We ran r²SCAN+rVV10 on a neutral As atom on P's site in bare InP(111)A-(2×2) (1.80 nm² cell) (remark: this method missed its lab check) and found that its segregation energy from layer 6 to a fourfold site in layer 2, negative if favored is -0.09 eV, its energy of segregation from the sixth to the second atomic layer at a threefold site, negative when favourable is -0.23 eV and its energy of the atom in the fourth layer relative to the sixth layer is -0.03 eV.